Computed values

When the selenium-indium pair (Se<sub>Si</sub>–In<sub>Si</sub>) in diamond cubic Si (charge 0, spin 1/2, about C3v symmetry, nucleus: Si with 4 Si at 2.35 to 2.36 Å, 5.82 Å from the atom with the most spin, mean of 3 alike) is calculated with HSE06 (remark: probably depends on the cell's size; the isotropic part lacks core polarization), the isotropic HFCC of ²⁹Si is -16.8 MHz and the anisotropic ²⁹Si hyperfine constant b (A∥ = a + 2b) is -0.28 MHz.
When Be on Si's site next to interstitial O in 4H-SiC (P63mc) (4H polytype, charge -1, spin 1/2, on the quasi-cubic site of Si, about Cs symmetry, nucleus: Si with 4 C at 1.81 to 1.88 Å, 1.81 Å from the atom with the most spin, mean of 2 alike) is calculated with r2SCAN on HSE06 geometries (remark: the isotropic part lacks core polarization), the isotropic HFCC of ²⁹Si is 37.2 MHz and the anisotropic ²⁹Si hyperfine constant b (A∥ = a + 2b) is 1.25 MHz.